We ran harmonic transition-state theory on RPBE//rev-vdW-DF2 on SiH2I2* → SiHI2* + H* on Si-terminated C54-TiSi2(111) with preadsorbed CH3CH(CH3)O at 4.4 nm⁻² (1.36 nm² surface supercell) (remark: the surface itself rearranges; the layer rearranges into a lower form than its reference; an adsorbed state may be short-lived; the layer has a lower arrangement that the search missed; counts from the reactant's rearranged layer; the top may be too high, as its layer is in a higher form than the reactant's; the search may have missed a lower arrangement of the layer; the reactant is unbound in this method, so this means little) and found that its log10(k_1/s⁻¹), forward step, T = 200 °C is -25.0, its log10(k_1/s⁻¹), forward step, T = 300 °C is -18.5 and its log10(k_1/s⁻¹), forward step, T = 400 °C is -14.0.